{"compound": "GaScN2", "space_group": "P3m1, No. 156", "method": "PBE", "electron effective mass m* [m₀]": 0.21}
{"compound": "perovskite KZnF3", "space_group": "Pm-3m", "method": "r2SCAN", "electron effective mass m* [m₀]": 0.46}
{"compound": "Zr2N2S", "space_group": "P-3m1, No. 164", "system": "biaxially strained by +2% in the (0001) plane, cell otherwise fixed", "method": "PBE", "electron effective mass m* [m₀]": 0.46}
{"compound": "NaNCO", "space_group": "R3m, No. 160", "system": "(0001) biaxial strain, ε = -1.5%", "method": "PBEsol", "electron effective mass m* [m₀]": 0.64}
{"compound": "Al4SbAs3", "space_group": "P-43m, No. 215", "method": "LDA", "electron effective mass m* [m₀]": 0.17}
{"compound": "MgZn2SSe2", "space_group": "I-4m2", "method": "optB88-vdW", "electron effective mass m* [m₀]": 0.15}
{"compound": "ceria (CeO2)", "space_group": "Fm-3m", "system": "-0.75% biaxial strain in the (001) plane", "method": "r2SCAN", "remark": "doubtful", "electron effective mass m* [m₀]": 3.21}
{"compound": "Al4P3N", "space_group": "P-43m", "method": "PBEsol", "electron effective mass m* [m₀]": 0.22}
{"compound": "half-Heusler NiScSb", "space_group": "F-43m, No. 216", "system": "at 7.5 gigapascals", "method": "r2SCAN", "electron effective mass m* [m₀]": 0.78}
{"compound": "Li2PdO2", "space_group": "Immm", "system": "-2.25% uniaxial strain along [010], other dimensions held", "method": "PBEsol", "electron effective mass m* [m₀]": 0.82}
{"compound": "AlYO3", "space_group": "P3m1", "method": "LDA (VWN)", "electron effective mass m* [m₀]": 0.39}
{"compound": "monoclinic zirconium dioxide", "space_group": "P2_1/c, No. 14", "method": "LDA", "electron effective mass m* [m₀]": 1.39}
{"compound": "B4P3N", "space_group": "P-43m, No. 215", "method": "PBEsol", "electron effective mass m* [m₀]": 0.44}
{"compound": "Li3CsF4", "space_group": "Pm-3m, No. 221", "method": "PBE", "electron effective mass m* [m₀]": 0.63}
{"compound": "ZnCdBeTe3", "space_group": "P3m1, No. 156", "method": "LDA", "electron effective mass m* [m₀]": 0.10}
{"compound": "AlB2N3", "space_group": "I-4m2, No. 119", "system": "biaxially strained by +1.6% in the (001) plane, cell otherwise fixed", "method": "revPBE", "electron effective mass m* [m₀]": 0.40}
{"compound": "HfSiC2", "space_group": "P3m1, No. 156", "system": "(0001) biaxial strain, ε = +1.6%", "method": "revPBE", "electron effective mass m* [m₀]": 0.35}
{"compound": "antifluorite sodium telluride", "system": "(001) biaxial strain, ε = -0.8%", "method": "WC", "electron effective mass m* [m₀]": 0.22}
{"compound": "wurtzite BP", "space_group": "P63mc", "method": "PBE+rVV10L", "electron effective mass m* [m₀]": 0.35, "experiment": "BP (zincblende, F-43m): electron mass 0.67 m_e (300 K)"}
{"compound": "TiSiC2", "space_group": "P3m1, No. 156", "system": "uniaxial [0001] strain of +1%", "method": "LDA", "remark": "doubtful", "electron effective mass m* [m₀]": 0.24}
{"compound": "ZnMgO2", "space_group": "P-4m2, No. 115", "system": "(100) biaxial strain, ε = +0.8%", "method": "PW91", "electron effective mass m* [m₀]": 0.25}
{"compound": "AlSc3N4", "space_group": "I4/mmm, No. 139", "system": "(001) biaxial strain, ε = +1%", "method": "LAK", "electron effective mass m* [m₀]": 0.31}
{"compound": "LiPN2", "space_group": "I-42d, No. 122", "system": "uniaxial [100] strain of +1%", "method": "PBE", "electron effective mass m* [m₀]": 0.46}
{"compound": "zinc-blende ZnSe", "space_group": "F-43m", "method": "PBE", "electron effective mass m* [m₀]": 0.09, "experiment": "electron mass 0.142 m_e (from low-temperature measurements)"}